Crystal & Case & Functional & Remark & Co 2p3/2 chemical shift referenced to the substrate's own Co 2p3/2 line [eV] & Co 2p3/2 CLS in the initial-state approximation, relative to the substrate peak [eV] & Co 2p3/2 XPS shift due to final-state effects, measured from the substrate's own peak [eV] \\
\hline
adsorbate-free Co(0001) & surface Co atom (bonded to 9 Co, and to Cl of the adsorbate; level with the adsorbate-free surface's top heavy atom; one of 6 alike) beside reacted MoOCl4 (split into Cl2MoO (on Co) and 2 × Cl (on Co)), coverage 1.19 per nm² & r2SCAN ΔSCF on r2SCAN+rVV10 geometries & its lab check passed, but had no case like this; other products may be lower; about the mean of a spin-split line & -0.13 & -0.15 & 0.02 \\